{"formula": "CuInSTe", "sg": "#160", "xc": "PET-OMAD-S (machine-learned potential)", "bulk modulus [GPa]": 56}
{"formula": "Li2SbNbO6", "sg": "#148", "case": "V_Li⁰, 40-atom host supercell, chemical potentials taken from the elemental phases", "xc": "DFT (PBEsol)", "defect formation energy [eV]": 5.13}
{"formula": "Mn2BiSbSe4I2", "sg": "Cm", "xc": "DFT (PBE)", "mean electron mass [electron masses]": 0.96}
{"formula": "Li3Ga2AlS5O", "sg": "#8", "xc": "WC", "remark": "doubtful", "mean electron mass [electron masses]": 0.64}
{"formula": "silver tetrachloroaluminate", "sg": "#12", "case": "sheet, 1L", "xc": "PBE+D3(BJ)", "mean distance to the nearest neighbour [Å]": 2.392, "height between the outermost atoms [Å]": 2.736, "lattice constant a [Å]": 3.510, "lattice constant b [Å]": 6.843}
{"formula": "CdMgTe2", "sg": "#156", "case": "(11-20) facet, 9.3 Å slab", "xc": "DFT (PBEsol)", "remark": "doubtful: it includes the strain energy of another functional's geometry", "surface energy [J/m²]": 0.28}
{"formula": "Mg6SeSTe4", "sg": "#12", "case": "S_i⁰, calculated in a cell of 36 atoms", "xc": "PBE+D3", "calculated widest gap near the Fermi level [eV]": 0.844, "calculated gap between filled and empty levels [eV]": 0.844}
{"formula": "V4Co2Ni2Si3Ge", "sg": "#42", "xc": "DFT (PBE)", "mean distance from Ge to its 4 nearest neighbours [Å]": 2.412}
{"formula": "MgZn3S4", "sg": "#156", "case": "Cu_i⁰, 32-atom host supercell, chemical potentials taken from the elemental phases", "xc": "WC", "remark": "doubtful: it includes the strain energy of another functional's geometry", "defect formation energy [eV]": 2.47}
{"formula": "Ni3AuIn2", "sg": "#107", "xc": "r2SCAN meta-GGA", "density of states within about 0.2 eV of the Fermi level [states/eV per atom]": 0.624}
{"formula": "copper", "case": "(110) film, about 9 Å thick, with nickel in place of the outermost copper", "xc": "r2SCAN meta-GGA", "spin polarisation near the Fermi level [%]": -62.62, "largest spin moment on one atom [μB]": 0.601}
{"formula": "NbSnS3Se", "sg": "P3m1", "case": "Ta substituting for Nb, 1 in 4", "xc": "PBE+D3(BJ)", "lattice constant a [Å]": 3.546, "lattice constant c [Å]": 11.65, "mean distance from the doped site to its 6 nearest neighbours [Å]": 2.498, "change in volume per atom [%]": 0.225}
{"formula": "tantalum digermanide", "sg": "#70", "case": "(001) facet, 8.9 Å slab", "xc": "DFT (PBEsol)", "work function [eV]": 4.50}
{"formula": "β-Sn3N4", "sg": "P63/m", "case": "neutral N vacancy (site 1 of 2), 28-atom cell", "xc": "PBE+D3(BJ)", "remark": "doubtful", "net spin moment of the cell [μB]": 0.183, "largest spin moment on one atom [μB]": 0.018}
{"formula": "TiSSe", "sg": "#186", "case": "sheet, 1L", "xc": "DFT (PBEsol)", "electron affinity [eV]": 5.76}
{"formula": "Sc3Ga2N5", "sg": "#12", "xc": "PET-OMAD-S+D3(BJ) (machine-learned potential)", "remark": "without LO-TO splitting", "top optical phonon [cm⁻¹]": 682}
{"formula": "C15 HfV2", "sg": "#227", "case": "Ti_V, 1 in every 16 substituted", "xc": "r2SCAN meta-GGA", "remark": "doubtful", "density of states within about 0.4 eV of the Fermi level [states/eV per atom]": 1.850}
{"formula": "TaWS4", "sg": "#51", "case": "sheet, 2-layer-thick film", "xc": "PBE+D3(BJ)", "work function [eV]": 5.81}
{"formula": "InSb", "case": "(100) film, about 12 Å thick, with N for the outermost Sb", "xc": "rVV10", "remark": "doubtful", "density of states within about 0.2 eV of the Fermi level [states/eV per atom]": 0.342}
{"formula": "LuS", "sg": "P63/mmc", "case": "(10-10) surface, 9.4 Å film", "xc": "BLYP", "density of states at the Fermi level [states/eV per atom]": 0.640}
{"formula": "Pb6Te2SSe3", "sg": "#8", "xc": "DFT (PBE)", "volume [Å³ per atom]": 32.7}
{"formula": "SnSi5C6", "sg": "#156", "case": "C_Si⁰ (site 3 of 5), 48-atom host supercell, chemical potentials taken from the elemental phases", "xc": "MACE-MPA-0+D3(BJ) (machine-learned potential)", "defect formation energy [eV]": 4.52}
{"formula": "Li3TlSe3", "sg": "#221", "xc": "PET-MAD-S 1.6 (machine-learned potential)", "energy of formation [eV per atom]": -0.83}
{"formula": "calcite-type gallium borate", "case": "V_B⁰, calculated in a cell of 40 atoms", "xc": "DFT (PBE)", "calculated widest gap near the Fermi level [eV]": 2.733, "calculated gap between filled and empty levels [eV]": 0.214}